## ThY2C2 (P-3m1)
vdW-DF3-opt2 results
volume: 21 Å³/atom

## VIn31Te16S32 (Cm)
r²SCAN+rVV10 results
volume: 31 Å³/atom